Relaxed structures from a DFT study of an N vacancy near the interface of Si3N4 on the polar faces of GaN

They can include metastable forms and reference structures, such as a clean host or a free molecule. Learned potentials proposed many of the starting structures, and made any amorphous part.

A periodic cell (Ga150H42N291Si100, charge +2, net moment 1 μB), relaxed in HSE06:
583
Lattice="11.0371 11.4701 0 -11.9201 11.4701 0 -0.2932 -0.2245 23.9293" pbc="T T T"
H 7.391 10.164 0.006
H -4.185 10.258 0.032
N -1.285 1.251 0.421
N -1.745 12.668 0.431
N -0.378 18.082 0.565
N -2.288 4.303 0.667
N 4.301 11.035 0.717
N -2.716 15.849 0.692
N 5.717 16.412 0.737
N -7.146 11.061 0.783
N -4.906 13.415 0.828
N 6.549 13.388 0.788
N 3.408 14.146 0.81
N 0.342 15.009 0.822
N -5.755 16.433 0.789
N 1.752 20.303 0.844
N -1.355 21.091 0.803
N 3.051 5.74 0.91
N -0.007 6.474 0.887
N 5.277 8.047 0.906
N -6.191 8.051 0.902
N 2.153 8.788 0.911
N -0.932 9.592 0.927
N 1.25 11.849 0.859
N -10.202 11.874 0.855
N -8.039 14.162 0.885
N 2.637 17.219 0.872
N 0.797 3.532 0.975
N -3.157 7.313 0.985
N -4.044 10.372 1.023
N 7.443 10.364 0.994
N -3.598 18.797 0.964
Ga -2.234 10.944 1.347
Ga 9.248 10.94 1.328
Ga -3.158 13.939 1.258
Ga 8.277 13.912 1.27
Ga 0.435 1.623 1.406
Ga 4.764 6.233 1.436
Ga 6.09 11.684 1.403
Ga 2.942 12.332 1.432
Ga -0.022 13.116 1.352
Ga 5.255 14.604 1.393
Ga -0.943 16.318 1.422
Ga 4.333 17.703 1.412
Ga 1.371 18.476 1.382
Ga -1.76 19.291 1.369
Ga 0.429 21.624 1.406
Ga -3.621 5.507 1.478
Ga 1.795 6.975 1.516
Ga -1.348 7.813 1.512
Ga -7.537 9.312 1.503
Ga 3.919 9.304 1.494
Ga 0.848 10.145 1.463
Ga -5.363 11.717 1.461
Ga -8.514 12.34 1.477
Ga -6.188 14.621 1.452
Ga 2.16 15.525 1.456
Ga -4.043 16.998 1.499
Ga 2.651 4.052 1.572
Ga -0.568 4.759 1.575
Ga -4.467 8.588 1.585
Ga 7.009 8.586 1.582
N -2.253 10.923 3.329
N 9.232 10.922 3.299
N -0.076 13.191 3.332
N 8.358 13.941 3.275
N -3.107 13.958 3.278
N -0.939 16.284 3.339
N -1.802 19.299 3.323
N 0.369 1.706 3.367
N -3.59 5.511 3.394
N 4.823 6.29 3.404
N -1.374 7.82 3.431
N -7.554 9.345 3.419
N 3.917 9.338 3.415
N 0.826 10.1 3.421
N -5.374 11.647 3.413
N 6.097 11.631 3.368
N -8.43 12.395 3.423
N 3.046 12.392 3.386
N -6.248 14.713 3.401
N 5.221 14.705 3.351
N 2.14 15.449 3.396
N -4.03 16.998 3.408
N 4.39 17.764 3.381
N 1.267 18.54 3.358
N 0.389 21.572 3.373
N 2.59 3.974 3.483
N -0.522 4.767 3.46
N 1.707 7.053 3.457
N -4.466 8.59 3.485
N 7.012 8.589 3.477
Ga 6.566 13.429 3.946
Ga -2.286 4.221 4.044
Ga -0.944 9.64 4.028
Ga -4.014 10.409 4.029
Ga 7.462 10.408 4.005
Ga 4.353 11.134 4.048
Ga -10.218 11.891 4.014
Ga 1.254 11.909 3.994
Ga -1.816 12.692 4.005
Ga 9.657 12.681 4.011
Ga -4.887 13.445 3.977
Ga 3.468 14.179 4.014
Ga 0.374 14.959 3.994
Ga -2.691 15.716 3.997
Ga -5.802 16.482 4.048
Ga 5.664 16.471 4.022
Ga 2.596 17.252 3.978
Ga -0.478 18.052 4.02
Ga -3.555 18.786 4.034
Ga 1.697 20.311 4.03
Ga -1.375 21.098 3.984
Ga 0.82 3.464 4.064
Ga 3.05 5.779 4.057
Ga -0.05 6.56 4.09
Ga -3.139 7.304 4.064
Ga -6.242 8.061 4.068
Ga 5.237 8.062 4.07
Ga 2.138 8.846 4.068
Ga -7.117 11.135 4.072
Ga -7.991 14.171 4.072
N -4.905 13.445 5.947
N 6.567 13.439 5.918
N 0.374 14.97 5.947
N -2.698 15.734 5.945
N 2.587 17.262 5.941
N -1.385 21.107 5.939
N -1.38 1.21 5.967
N 0.822 3.487 6.003
N -2.27 4.254 5.977
N 3.036 5.785 6.001
N -0.062 6.561 6.021
N -3.142 7.326 5.993
N -6.25 8.083 5.999
N 5.232 8.079 6
N -9.341 8.863 5.974
N 2.138 8.861 6.005
N -0.948 9.64 5.975
N -4.022 10.403 5.977
N 7.459 10.402 5.954
N -7.128 11.146 6.013
N 4.348 11.145 5.991
N -10.222 11.912 5.978
N 1.252 11.92 5.963
N -1.822 12.685 5.966
N -8.004 14.194 6.013
N 3.466 14.2 5.962
N -5.797 16.491 5.985
N 5.675 16.488 5.96
N -0.501 18.042 5.963
N -3.57 18.802 5.969
Ga 0.386 1.708 6.647
Ga 2.591 4.002 6.64
Ga -0.497 4.764 6.623
Ga -3.602 5.538 6.587
Ga 4.799 6.288 6.63
Ga 1.722 7.07 6.625
Ga -1.377 7.867 6.622
Ga -4.478 8.617 6.593
Ga 7.009 8.613 6.579
Ga -7.58 9.36 6.622
Ga 3.906 9.36 6.62
Ga -10.663 10.135 6.627
Ga 0.815 10.147 6.632
Ga -2.264 10.907 6.627
Ga 9.219 10.896 6.611
Ga -5.356 11.67 6.616
Ga 6.121 11.665 6.592
Ga -8.464 12.418 6.646
Ga 3.011 12.427 6.611
Ga -0.056 13.195 6.622
Ga 8.317 13.939 6.597
Ga -3.151 13.953 6.597
Ga -6.234 14.702 6.617
Ga 5.233 14.699 6.581
Ga 2.141 15.482 6.588
Ga -0.932 16.249 6.591
Ga -4.027 17.012 6.578
Ga 4.344 17.758 6.598
Ga 1.278 18.543 6.59
Ga -1.81 19.337 6.603
N -2.721 2.491 8.542
N -3.603 5.565 8.515
N -6.692 6.289 8.543
N -4.486 8.632 8.534
N 6.994 8.624 8.521
N -3.165 13.967 8.549
N 5.223 14.708 8.531
N 2.136 15.489 8.545
N -0.927 16.261 8.54
N -4.042 17.034 8.515
N 1.277 18.559 8.529
N -1.812 19.372 8.549
N 0.391 1.719 8.611
N 2.583 4.011 8.592
N -0.484 4.781 8.569
N 4.793 6.284 8.571
N 1.723 7.08 8.56
N -1.372 7.902 8.566
N -7.588 9.358 8.56
N 3.9 9.352 8.555
N -10.662 10.145 8.594
N 0.818 10.15 8.598
N -2.271 10.912 8.583
N 9.213 10.904 8.568
N -5.376 11.669 8.576
N 6.106 11.664 8.552
N -8.473 12.434 8.597
N 3.005 12.44 8.563
N -0.055 13.2 8.591
N -6.252 14.708 8.568
Ga -2.278 4.298 9.126
Ga -0.054 6.599 9.14
Ga -3.149 7.358 9.122
Ga -6.249 8.082 9.14
Ga 5.237 8.078 9.15
Ga -2.712 15.771 9.128
Ga -0.492 18.072 9.129
Ga -3.585 18.826 9.119
Ga -1.393 1.222 9.189
Ga -5.358 5.017 9.15
Ga 3.021 5.794 9.221
Ga -9.347 8.857 9.222
Ga 2.137 8.859 9.212
Ga -4.042 10.403 9.199
Ga 7.441 10.394 9.177
Ga -7.16 11.139 9.192
Ga 4.314 11.143 9.155
Ga -1.834 12.702 9.192
Ga -4.929 13.45 9.206
Ga 6.546 13.453 9.172
Ga -8.017 14.213 9.242
Ga 3.454 14.224 9.201
Ga 0.394 14.986 9.228
Ga -5.791 16.486 9.18
Ga 2.57 17.271 9.188
Ga 0.837 3.503 9.255
Ga -0.937 9.683 9.277
Ga -10.211 11.904 9.292
Ga 1.266 11.921 9.268
Ga -1.373 21.147 9.278
N -2.284 4.352 11.048
N -3.141 7.393 11.036
N -0.5 18.116 11.046
N -3.583 18.859 11.034
N -1.418 1.249 11.124
N -5.344 4.998 11.098
N -0.061 6.643 11.057
N 5.24 8.043 11.09
N -6.239 8.058 11.075
N 7.42 10.401 11.147
N -7.206 11.1 11.13
N 4.265 11.103 11.086
N -1.862 12.724 11.13
N 6.545 13.452 11.136
N -2.722 15.818 11.051
N -5.786 16.463 11.137
N 2.559 17.285 11.132
N 3.009 5.803 11.17
N -9.341 8.842 11.181
N 2.147 8.839 11.164
N -4.065 10.413 11.172
N 1.273 11.917 11.245
N -4.937 13.445 11.178
N -8.022 14.23 11.2
N 3.449 14.242 11.157
N 0.385 15.008 11.221
N 0.83 3.527 11.254
N -0.934 9.755 11.306
N -10.206 11.9 11.269
N -1.371 21.22 11.307
Ga -0.518 4.871 11.629
Ga -0.955 16.349 11.631
Ga -2.708 2.571 11.669
Ga -3.616 5.636 11.692
Ga -6.688 6.264 11.69
Ga 4.795 6.252 11.742
Ga -1.391 7.909 11.713
Ga -4.489 8.601 11.695
Ga 6.99 8.596 11.698
Ga -7.557 9.288 11.743
Ga 3.93 9.296 11.721
Ga -5.46 11.645 11.738
Ga 6.024 11.648 11.66
Ga -3.151 14.042 11.693
Ga -4.047 17.102 11.704
Ga -1.829 19.374 11.712
Ga 0.345 1.708 11.845
Ga 1.674 7.063 11.794
Ga -2.36 11.015 11.85
Ga 9.124 11.007 11.838
Ga 3.046 12.449 11.836
Ga -0.094 13.198 11.831
Ga -6.258 14.7 11.804
Ga 5.217 14.708 11.754
Ga 1.231 18.53 11.809
Ga 2.605 4.052 11.934
Ga -8.44 12.435 11.883
Ga 2.154 15.538 11.903
Ga -10.56 10.112 12.007
Ga 0.921 10.122 11.951
H 0.199 1.487 13.389
H 3.321 12.635 13.429
H -0.249 13.011 13.373
N -2.511 2.963 13.516
N 5.626 11.527 13.483
H -8.215 12.605 13.473
N -2.99 14.435 13.541
N -0.678 5.213 13.561
N -3.398 5.792 13.608
N -6.47 6.124 13.584
N -1.484 7.828 13.613
N -4.504 8.298 13.587
N 6.966 8.277 13.595
N -5.856 11.534 13.576
N -1.119 16.691 13.558
N -3.839 17.254 13.617
N -1.93 19.301 13.607
N 4.99 6.102 13.664
N 1.399 7.161 13.721
N -7.432 8.701 13.738
N 4.057 8.701 13.734
N 0.952 18.623 13.733
N 2.942 4.269 13.826
N 5.105 14.647 13.848
N 2.474 15.801 13.781
N 1.554 9.863 13.885
N -2.934 11.508 13.937
N 8.572 11.491 13.888
N -6.374 14.636 13.949
H -0.02 4.541 13.977
Si -2.325 4.587 14.026
N -9.928 9.836 13.976
H -0.46 16.026 13.989
Si -2.754 16.057 14.037
Si -3.085 7.431 14.118
H -7.225 9.636 14.116
H 4.274 9.642 14.095
H 6.069 14.903 14.081
Si -3.52 18.891 14.12
Si -0.219 6.842 14.222
Si -5.996 7.629 14.175
Si 5.487 7.618 14.205
H -5.401 14.885 14.159
Si -0.667 18.325 14.246
Si 4.076 16.156 14.336
H 0.432 2.629 14.413
Si 2.366 8.392 14.417
H 0.015 14.151 14.443
Si -7.401 16.129 14.429
H -2.197 11.01 14.485
H 9.283 10.982 14.453
Si 6.932 11.241 14.522
Si 5.124 12.856 14.512
Si 1.93 19.83 14.475
Si -4.549 11.23 14.624
Si -6.344 12.846 14.629
Si -3.107 13.216 14.712
Si 8.381 13.199 14.668
N 0.525 3.373 15.11
Si 0.853 10.686 15.133
N 0.1 14.898 15.134
N 6.791 12.886 15.208
Si 2.138 3.884 15.257
Si -10.587 10.607 15.281
N -4.682 12.885 15.315
Si 1.706 15.438 15.253
N 1.04 12.352 15.434
N -0.836 10.685 15.622
N -10.412 12.286 15.552
N -2.286 4.326 15.691
N -2.675 15.831 15.7
N -1.254 22.113 15.709
N -3.009 7.894 15.824
N 6.561 10.238 15.81
N 4.201 12.003 15.848
N 2.891 14.266 15.816
N -3.454 19.366 15.811
N -1.413 1.812 15.886
N -5.792 7.679 15.887
N 5.706 7.673 15.943
N -4.917 10.211 15.916
N -1.845 13.334 15.912
N -8.605 14.239 15.928
N -0.398 6.765 15.972
N -7.292 11.976 15.966
N -0.853 18.282 15.998
Si -0.9 3.424 16.095
N 2.784 8.115 16.131
Si -1.303 14.947 16.148
N 4.209 16.358 16.067
N 4.606 4.873 16.213
N -8.681 8.066 16.167
Si 2.546 12.703 16.224
H -2.741 16.671 16.249
Si -0.122 0.803 16.288
H -2.391 5.141 16.276
Si -0.561 12.307 16.253
N 1.866 5.237 16.364
Si -4.447 8.628 16.391
Si 7.07 8.698 16.352
Si -8.944 12.673 16.366
N 1.453 16.763 16.412
N 1.292 10.144 16.739
Si -1.66 7.593 16.827
Si 4.345 8.014 16.829
Si 5.33 10.983 16.83
Si -7.107 7.95 16.883
N -10.19 10.05 16.929
Si -6.223 10.882 16.928
Si 4.048 14.863 16.947
H -4.688 16.589 16.932
Si -2.136 19.08 16.874
H 5.962 13.626 17.029
Si 0.4 5.668 17.099
H -5.613 13.595 17.101
Si -7.505 14.831 17.112
Si 3.295 5.38 17.24
Si -0.345 10.215 17.223
Si 2.955 16.904 17.193
Si -0.015 17.239 17.163
H -4.566 6.038 17.34
Si -0.807 21.679 17.334
Si 2.579 9.404 17.396
N 4.303 9.672 17.396
N -7.234 9.587 17.539
N -0.486 4.138 17.573
Si -8.97 9.166 17.609
N -0.883 15.676 17.611
N 5.206 13.886 17.664
N -6.321 13.851 17.798
N -1.068 8.87 17.881
N 2.115 12.857 17.875
N -0.14 0.351 18.016
N -2.036 6.414 18.006
N 7.262 9.053 18.013
N -0.578 11.776 17.968
N -9.424 12.9 18.014
N -2.615 17.884 18
N -1.633 20.385 17.953
N -4.377 8.813 18.104
N 6.43 11.716 18.107
N 3.606 18.197 18.087
N 3.741 6.77 18.225
N -5.06 11.606 18.183
N 3.023 15.507 18.186
Si -4.12 17.11 18.174
N 3.326 4.053 18.32
H 1.534 12.134 18.269
H -9.948 12.129 18.401
Si -3.612 5.927 18.451
H -3.112 13.537 18.533
N 0.691 6.538 18.613
N 0.008 18.21 18.621
Si -1.692 3.838 18.834
Si 7.45 10.556 18.826
N -5.286 18.142 18.848
Si -4.083 10.371 18.865
Si 2.208 14.22 18.908
N -3.368 4.327 18.989
N 2.178 9.011 19.048
Si -1.885 15.317 19.041
Si 2.467 2.785 19.078
Si 5.439 12.824 19.084
N -2.285 13.634 19.119
N -1.891 2.181 19.219
Si 2.164 7.301 19.182
Si -5.999 12.723 19.167
Si -0.938 6.473 19.349
N -9.387 8.816 19.333
N -3.613 15.877 19.277
Si 6.648 8.276 19.412
N -2.455 10.633 19.447
Si -1.528 12.128 19.414
Si -1.549 17.934 19.373
Si -1.047 0.702 19.462
N 9.034 10.737 19.521
H 8.165 13.535 19.454
Si 5.107 6.42 19.556
Si -4.975 8.139 19.629
Si -1.338 9.257 19.561
Si -1.878 20.748 19.643
Si 3.783 17.786 19.799
N -4.075 6.729 19.925
N 4.569 11.436 19.877
N 0.837 14.5 19.949
Si 1.056 18.725 19.914
N -1.022 4.913 20.038
N -6.959 11.435 19.953
N 0.979 2.897 20.09
N 3.367 13.768 20.074
N -1.083 16.418 20.091
N -1.697 7.725 20.234
N 5.078 8.068 20.153
N 6.759 9.843 20.245
N -6.459 16.315 20.197
N 4.937 16.416 20.158
N 2.061 17.352 20.226
Si -4.439 4.133 20.319
N -6.563 7.937 20.252
N -4.79 9.733 20.31
N -8.308 13.84 20.278
N 5.94 13.999 20.31
N -2.326 19.212 20.263
Si 1.773 10.053 20.439
N 1.707 11.778 20.442
N -5.59 13.92 20.39
Si -4.802 15.468 20.428
N 0.047 9.775 20.5
Si -9.755 10.001 20.604
N -9.789 11.729 20.588
Si 0.628 16.126 20.589
N -0.489 21.272 20.587
Si 4.88 9.79 20.719
Si 3.343 12.195 20.741
Si 4.434 14.842 20.733
Si -6.669 9.728 20.811
Si -8.163 12.215 20.827
Si -7.074 14.821 20.8
Si -0.007 4.031 20.985
Si 0.699 13.049 21.027
H -0.317 10.521 21.106
N -0.907 12.363 21.12
N -0.465 0.823 21.247
Si 1.132 1.495 21.203
H -0.865 22.034 21.164
N 3.186 9.861 21.537
N 0.148 18.814 21.515
H -0.384 19.682 21.489
N -8.302 9.853 21.678
Si -3.268 18.918 21.685
Si -2.019 7.706 21.939
Si -4.149 10.136 21.903
Si 7.3 10.202 21.875
H 0.297 8.401 22.046
N -4.104 4.296 22.085
N -3.55 11.811 22.078
N 7.915 11.869 22.12
N -4.516 15.742 22.158
N 5.567 10.187 22.323
H -4.366 12.385 22.302
N 0.33 16.288 22.306
N -1.163 3.1 22.371
N 0.618 4.908 22.379
N -3.078 8.918 22.354
N 8.329 8.955 22.394
N -5.897 10.145 22.386
N 3.63 12.379 22.422
N 4.079 15.084 22.393
N -2.353 17.513 22.442
Si -1.629 1.221 22.518
N -0.34 7.798 22.532
N -7.815 12.39 22.497
H 7.126 12.401 22.499
Si -2.096 12.717 22.495
N 1.246 13.749 22.512
N -1.774 14.487 22.517
N -7.358 15.101 22.466
N 1.732 2.329 22.622
N -1.987 6.016 22.594
H -5.978 6.095 22.55
H 5.555 6.088 22.576
Si -0.599 17.689 22.675
Si -2.561 4.425 22.852
Si 4.062 10.798 22.89
Si -2.92 15.854 22.853
Si 5.355 16.167 22.916
Si -7.383 10.806 22.966
Si 2.992 13.843 23.02
Si -0.043 14.803 23.031
Si -6.076 16.164 22.975
Si -0.326 6.212 23.076
Si -8.425 13.863 23.096
Si 0.537 3.398 23.235
H -1.738 20.857 23.715
H -6.443 7.885 23.815
H 5.028 7.866 23.818
H 1.869 8.554 23.823
H -1.214 9.301 23.841
H 1.517 20.085 23.754
H -3.478 7.181 23.902
H -3.975 18.651 23.885
